First-principles data

* LiGaSe2 [I-42d, no. 122]: GGA-PBEsol bulk modulus B0 39 GPa
* Hf3CN2 [I4/mmm, no. 139]: GGA-PBE bulk modulus B0 253 GPa
* MgCdZn3S5 [R3m, no. 160]: GGA-PBEsol bulk modulus B0 69 GPa
* Ga6P5N [P31m, no. 157]: GGA-PBEsol bulk modulus B0 95 GPa
* Ag2TaNbO6 [R3, no. 146]: SevenNet-l3i5 (machine-learned potential) bulk modulus B0 128 GPa
* Ti2TaNiPd2Ge3 [Amm2, no. 38]: PET-OMat-S (machine-learned potential) bulk modulus B0 159 GPa
* CsCl-type LiHg [Pm-3m]: MACE-MPA-0 (machine-learned potential) bulk modulus B0 29 GPa
* In3P2As [Pm, no. 6]: PET-OMat-S (machine-learned potential) bulk modulus B0 54 GPa